## clean W(110) compared with amorphous SiO2 with an OH density of 4.1 nm⁻², initial uptake of isopropoxodimethylaluminium after the inhibitor bis(dimethylamino)dimethylsilane (100 Pa; a layer with a one-molecule gap in each cell wherever it stays), precursor partial pressure 10 Pa
transition-state theory on optB88-vdW//r2SCAN+rVV10 (no better than guessing on published processes) results
remark: r2SCAN+rVV10 missed its lab check on sticking probabilities; first steps on ideal surfaces, not a film's selectivity; one patch of a glass that a learned potential made; the reference surface relaxed to a lower form; the slab has a lower form; this approach missed its lab check on selectivity; uptake on SiO2 may be too high; uptake on W(110) may be too high
orders of magnitude by which uptake on W(110) is faster than on SiO2 at 150 °C: 0.0
orders of magnitude by which uptake on W(110) is faster than on SiO2 at 250 °C: 0.1
orders of magnitude by which uptake on W(110) is faster than on SiO2 at 350 °C: 0.2